We ran HSE06 on MgCd3SSe3 (Cm) and found that its closest atom–atom distance is 2.476 Å.

When monoclinic In<sub>6</sub>Ga<sub>2</sub>Bi (C2/m, monoclinic) is calculated with PBEsol, the closest atom–atom distance is 3.041 Å.

We ran r²SCAN on HfTa6Mo2 (C2/m) and found that its closest atom–atom distance is 2.731 Å.

We ran HSE06 on the (100) facet of tetragonal Fr<sub>2</sub>RbNbTe<sub>4</sub> (I-42m, tetragonal) (9.2 Å thick layer) and found that its closest atom–atom distance is 2.588 Å.

We ran HSE06 on monoclinic CsBeCl<sub>3</sub> (C2/m, monoclinic) and found that its closest atom–atom distance is 1.978 Å.

When monoclinic Sc<sub>8</sub>FeCu<sub>2</sub> (C2/m, monoclinic) is calculated with r²SCAN, the closest atom–atom distance is 2.561 Å.

We ran r²SCAN on monoclinic AgAs<sub>2</sub> (P2<sub>1</sub>/c, monoclinic) and found that its closest atom–atom distance is 2.441 Å.

When IrNiO4 (P2/c) is calculated with r²SCAN (remark: doubtful), the closest atom–atom distance is 1.880 Å.